Simulation summary

At the transition-state theory on HSE06-D3(BJ)//r2SCAN+rVV10 level, the reaction O-H* + Ru(dmbd)(CO)3 → O-Ru(CO)3(dmbd·H)* (Ru(dmbd)(CO)3 = tricarbonyl(2,3-dimethylbutadiene)ruthenium) at a full inhibitor layer of acetic acid (bound by AcOH + OH* → C2H3O2* + H2O; 3.4 per nm²) on OH-terminated amorphous SiO$_{2}$ (4.1 OH nm⁻²) (1.45 nm² cell, gas at 10 Pa) (remark: not checked against measurements; one patch of a glass that a learned potential made; the slab has a lower form; with estimated vibrations) shows a log10[k(250 °C)/s⁻¹] for the adsorbed precursor state reacting of -13.6.

According to transition-state theory on optB88-vdW//r2SCAN+rVV10, the reaction O-H* + MoOCl4 → O-MoOCl3* + HCl at a full inhibitor layer of ethanol (bound by EtOH + OH* → C2H5O* + H2O; 5.4 per nm²), less one molecule per cell, on OH-terminated amorphous Al$_{2}$O$_{3}$ (7.2 OH nm⁻²) (1.11 nm² cell, gas at 10 Pa) (remark: not checked against measurements; from a constrained structure, not a true saddle; one patch of a glass that a learned potential made; the slab has a lower form; with estimated vibrations) has a log10[k(400 °C)/s⁻¹] for the adsorbed precursor state reacting of -2.1.

According to transition-state theory on HSE06-D3(BJ)//r2SCAN+rVV10, the reaction MoO2Cl2 → MoO2Cl* + Cl* at a full inhibitor layer of aniline (bound by aniline + OH* → C6H6N* + H2O; 4.3 per nm²), less one molecule per cell, on OH-terminated amorphous InGaZnO$_{4}$ (6.9 OH nm⁻²) (1.16 nm² cell, gas at 10 Pa) (remark: not checked against measurements; one patch of a glass that a learned potential made; the slab has a lower form; with estimated vibrations) has a log10[k(400 °C)/s⁻¹] for the adsorbed precursor state reacting of 4.2.

According to transition-state theory on optB88-vdW//r2SCAN+rVV10, the reaction TiCl4 → TiCl3* + Cl* on OH-terminated amorphous HfO$_{2}$ (6.7 OH nm⁻²) (1.19 nm² cell, gas at 10 Pa) (remark: r2SCAN+rVV10 missed its lab check on sticking probabilities; a lower path may exist; a proton moves first, over the path's highest saddle; includes a surface proton's move; one patch of a glass that a learned potential made; other bonds change too; the adsorbed molecule has a nearly broken bond) has a log10[k(250 °C)/s⁻¹] for the adsorbed precursor state reacting of 6.4.

At the transition-state theory on optB88-vdW//r2SCAN+rVV10 level, the reaction Hf(NMe2)4 → Hf(NMe2)3* + NMe2* (Hf(NMe2)4 = tetrakis(dimethylamido)hafnium) at a full inhibitor layer of methanesulfonic acid (bound by MeSO3H → CH3SO3* + ½ H2; 5.4 per nm²) on clean Cu(111) surface (1.48 nm² cell, gas at 10 Pa) (remark: not checked against measurements; a lower path may exist; the inhibitors move aside, over an unknown barrier; the reference layer relaxed to a lower form; with estimated vibrations) shows a log10[k(250 °C)/s⁻¹] for the adsorbed precursor state reacting of -7.9.

According to transition-state theory on HSE06-D3(BJ)//r2SCAN+rVV10, the reaction [C5HF6O2]* + Ru(EtCp)2 → EtCp* + [C5HF6O2]Ru(EtCp) (Ru(EtCp)2 = bis(ethylcyclopentadienyl)ruthenium) at a full inhibitor layer of hexafluoroacetylacetone (enol) (bound by Hhfac + NH2* → C5HO2F6* + NH3; 1.7 per nm²), less one molecule per cell, on amorphous Si$_{3}$N$_{4}$ with 4.3 NH$_{2}$ and 4.3 NH per 100 Å² of surface (1.16 nm² cell, gas at 10 Pa) (remark: not checked against measurements; from a constrained structure, not a true saddle; its edge-sharing tetrahedra may be unusually reactive; one patch of a glass that a learned potential made; the slab has a lower form; with estimated vibrations) has a log10[k(250 °C)/s⁻¹] for the adsorbed precursor state reacting of -46.3.

According to transition-state theory on rev-vdW-DF2//r2SCAN+rVV10, the reaction O-[C3H9Si]* + MoCl5 → O-MoCl4* + [C3H9Si]Cl at a full inhibitor layer of (dimethylamino)trimethylsilane (bound by SiMe3(NMe2) + H* → SiC3H9* + C2H7N; 2.8 per nm²), less one molecule per cell, on Cu$_{2}$O(100) model of the Cu native oxide, with 5.6 bridging OH sites per nm² (1.43 nm² cell, gas at 10 Pa) (remark: not checked against measurements; an unconfirmed saddle; with estimated vibrations) has a log10[k(400 °C)/s⁻¹] for the adsorbed precursor state reacting of -2.0.

At the transition-state theory on rev-vdW-DF2//r2SCAN+rVV10 level, the reaction HfCp(OMe)3 → Hf(C5H5)(OMe)2* + OMe* (HfCp(OMe)3 = (cyclopentadienyl)trimethoxohafnium) on bare Mo(110) (1.12 nm² cell, gas at 10 Pa) (remark: this method missed its lab check on sticking probabilities; with estimated vibrations) shows a log10[k(250 °C)/s⁻¹] for the adsorbed precursor state reacting of 8.9.

According to transition-state theory on rev-vdW-DF2//r2SCAN+rVV10, the reaction AcOH → OAc* + H* (by O-H scission; AcOH = acetic acid) on Mo native oxide, modeled as a-MoO$_{3}$ with 4.1 OH/nm² (1.46 nm² cell, gas at 10 Pa) (remark: this method missed its lab check on sticking probabilities; a lower path may exist; one patch of a glass that a learned potential made; with estimated vibrations) has a log10[k(250 °C)/s⁻¹] for the adsorbed precursor state reacting of 6.3.

According to transition-state theory on ωB97M-V//r2SCAN+rVV10, the reaction Ge-H* + BCl3 → Ge-BCl2* + HCl on Ge(100)-(2×1), with one H on each dimer atom (1.28 nm² cell, gas at 10 Pa) (remark: r2SCAN+rVV10 missed its lab check on sticking probabilities; with estimated vibrations) has a log10[k(250 °C)/s⁻¹] for the adsorbed precursor state reacting of -2.1.

According to transition-state theory on optB88-vdW//r2SCAN+rVV10, the reaction Hhfac → hfac* + H* (by O-H scission; Hhfac = hexafluoroacetylacetone (enol)) on bare Ru(0001) (1.01 nm² cell, gas at 10 Pa) (remark: r2SCAN+rVV10 missed its lab check on sticking probabilities; with estimated vibrations) has a log10[k(250 °C)/s⁻¹] for the adsorbed precursor state reacting of 7.0.

At the transition-state theory on rev-vdW-DF2//r2SCAN+rVV10 level, the reaction imidazole → C3H3N2* + H* (by C-H scission) on clean W(110) surface (1.13 nm² cell, gas at 10 Pa) (remark: this method missed its lab check on sticking probabilities; a lower path may exist) shows a log10[k(250 °C)/s⁻¹] for the adsorbed precursor state reacting of 4.6.